First-principles data

HSE06 run on InP, interstitial hydrogen atom complexed with a boron substitutional on indium, charge 0, spin 1/2, about C3v symmetry, nucleus: P with 4 In at 2.55 to 2.56 Å, 4.02 Å from the atom with the most spin, mean of 3 alike (remark: this charge is never the stable one; the isotropic part lacks core polarization) finished: ³¹P HFC A_xx (principal value of smallest magnitude) = 27.9 MHz, intermediate-magnitude principal value of the ³¹P hyperfine tensor = 28.6 MHz, largest-magnitude principal value of the ³¹P hyperfine tensor = 52.6 MHz